Simulation summary

isolated Bi(ads) at step B (triangular microfacet) of Ir(111); r2SCAN+rVV10; first-neighbor distance to Ir at the foot of the step: 2.85 Å; net Bader charge at the bottom of the step: 0.58 e; absolute Hirshfeld spin moment at the foot of the step: 0.00 μ_B